Task: estimate the r2SCAN+U result for SrV4O9 in P4/n (remark: the magnetic order is undecided).
Answer: maximum local magnetic moment 0.70 Bohr magnetons, saturation magnetization 0.00 T and energy of the lowest non-ferromagnetic order relative to the ferromagnetic state -3 meV per magnetic atom